Computed values

Calculations on a 5-atom Mo cluster on bare TiN(100) (lowest flat-lying form) with r2SCAN+rVV10 yield a shortest Mo-Mo bond length in the cluster of 2.34 Å, a closest contact with a surface N atom of 1.98 Å, a Bader charge transfer from the cluster to the support (positive when the cluster loses electrons) of 0.24 e, a total Hirshfeld spin moment of the cluster of 2.6 μB and a cluster–substrate binding energy excluding the relaxation of the detached cluster (positive = bound) of 11.09 eV.